Task: estimate the r²SCAN ΔSCF on r²SCAN+rVV10 geometries result for a Hf atom (in Cl2HHfO; bonded to O and 2 Cl, and to 3 O of the surface) of the adsorbed product of the step O-HfCl3* + H2O → O-HfCl2(OH)* + HCl (earlier: HfCl4 binds at O-H and loses Cl as HCl) on monoclinic HfO<sub>2</sub>(-111) hydroxylated to 2.3 bridged and 2.3 terminal OH groups/nm² (areal coverage of 0.76 per square nanometer) (remark: its lab check passed, but had no case like this; its calibration, in a metal, may not carry over; the product may have lower forms; less sure for a transition metal in a compound).
Answer: BE(Hf 4f7/2) relative to E<sub>vac</sub> of the surface prior to adsorption (single-line experimental calibration) 21.86 eV